DFT results

gaseous SnFI2, name: fluorodiiodotin
functional: ωB97M-V//ωB97X-D3(BJ)
ΔE for cation relaxation from the neutral equilibrium structure: -0.78 eV
energy change of the anion on relaxation from the neutral geometry: -0.72 eV

gaseous Ga(NHMe), name: (methylamido)gallium
functional: ωB97M-V//ωB97X-D3(BJ)
ΔE for cation relaxation from the neutral equilibrium structure: -0.63 eV

gaseous HfOCl, name: chlorooxohafnium
functional: ωB97M-V//ωB97X-D3(BJ)
ΔE for cation relaxation from the neutral equilibrium structure: -0.13 eV
energy change of the anion on relaxation from the neutral geometry: -0.06 eV

gaseous ZrFCl, name: chlorofluorozirconium
functional: ωB97M-V//ωB97X-D3(BJ)
remark: not a one-electron transition, so may not be a spectrum's first strong band
ΔE for cation relaxation from the neutral equilibrium structure: -0.16 eV

gaseous FeCp(NH2), name: amido(cyclopentadienyl)iron
functional: ωB97M-V//ωB97X-D3(BJ)
remark: a structure keeps a stray imaginary mode; spin-contaminated
ΔE for cation relaxation from the neutral equilibrium structure: -0.19 eV

gaseous SiH2(AsH3), name: (arsine)dihydridosilicon
functional: ωB97M-V//ωB97X-D3(BJ)
ΔE for cation relaxation from the neutral equilibrium structure to a rearranged structure: -1.00 eV

gaseous Nb(vinyl)Cl4, name: tetrachloro(vinyl)niobium
functional: ωB97M-V//ωB97X-D3(BJ)
ΔE for cation relaxation from the neutral equilibrium structure to a rearranged structure: -1.86 eV
energy change of the anion on relaxation from the neutral geometry: -0.41 eV

gaseous MnF4, name: manganese tetrafluoride
functional: ωB97M-V//ωB97X-D3(BJ)
ΔE for cation relaxation from the neutral equilibrium structure: -0.84 eV
energy change of the anion on relaxation from the neutral geometry: -1.28 eV

gaseous HfCp(OMe)2, name: (cyclopentadienyl)dimethoxohafnium
functional: ωB97M-V//ωB97X-D3(BJ)
ΔE for cation relaxation from the neutral equilibrium structure: -0.15 eV

gaseous Co(PF3)2, name: bis(trifluorophosphine)cobalt
functional: ωB97M-V//ωB97X-D3(BJ)
ΔE for cation relaxation from the neutral equilibrium structure: -0.94 eV

gaseous P(OMe)2, name: dimethoxophosphorus
functional: ωB97M-V//ωB97X-D3(BJ)
ΔE for cation relaxation from the neutral equilibrium structure: -1.13 eV
energy change of the anion on relaxation from the neutral geometry: -0.28 eV

gaseous AlMe(OEt), name: ethoxo(methyl)aluminium
functional: ωB97M-V//ωB97X-D3(BJ)
ΔE for cation relaxation from the neutral equilibrium structure: -0.98 eV
energy change of the anion on relaxation from the neutral geometry: -0.28 eV

gaseous Ni(EtCp)2, name: bis(ethylcyclopentadienyl)nickel
functional: ωB97M-V//ωB97X-D3(BJ)
ΔE for cation relaxation from the neutral equilibrium structure: -0.40 eV
anion energy change on relaxation from the neutral geometry (with rearrangement): -0.47 eV

gaseous BMe2(OMe), name: methoxydimethylborane
functional: ωB97M-V//ωB97X-D3(BJ)
ΔE for cation relaxation from the neutral equilibrium structure: -0.73 eV

gaseous Ru(C6H6), name: (benzene)ruthenium
functional: ωB97M-V//ωB97X-D3(BJ)
ΔE for cation relaxation from the neutral equilibrium structure: -0.12 eV
energy change of the anion on relaxation from the neutral geometry: 0.00 eV

gaseous CHFBr2, name: dibromofluoromethane
functional: ωB97M-V//ωB97X-D3(BJ)
ΔE for cation relaxation from the neutral equilibrium structure to a rearranged structure: -0.45 eV